formula	space group	system	method	remark	extinction coefficient k at 589 nm
Cd4ZnS5	I-4m2	-0.8% biaxial strain in the (001) plane	DFT-PBEsol	doubtful	0.259
SnCdSSe	P2/m, no. 10	(001) in-plane biaxial strain of -2.4%	HLE17	doubtful	1.226
Ta₄NbGa₃	I4/mmm, no. 139	-	SG4	doubtful	3.512
Bi3SbSe2Te4	Pm	-	HSE06+D3	doubtful	1.966
TiCo₅Al₄	P4/mmm, no. 123	-	DFT-PBEsol	doubtful	2.990
Sr2Ca2AsBiO	I4mm	+1.5% biaxial strain in the (110) plane	DFT-PBEsol	doubtful	0.929
CuNbO₃	P2₁/c, no. 14	-	DFT-PBEsol	doubtful: two programs disagree under PBEsol	1.515
InGa₃PSb₃	Amm2, no. 38	-	DFT-HSE06	doubtful	0.796
GeAsS₃	C2/m, no. 12	fixed SiAsS₃ cell	DFT-HSE06	doubtful	0.000
CrRuFeGa	F4̄3m, no. 216	-	DFT-PBEsol	doubtful: two programs disagree under PBEsol	4.773
Ag₄C₄N₄Te₃S	Pm, no. 6	(001) in-plane biaxial strain of +3%	Hartree-Fock	doubtful	0.000
AlSn₂TaO₆	Fm3̄m, no. 225	-	DFT-PBEsol	doubtful	0.280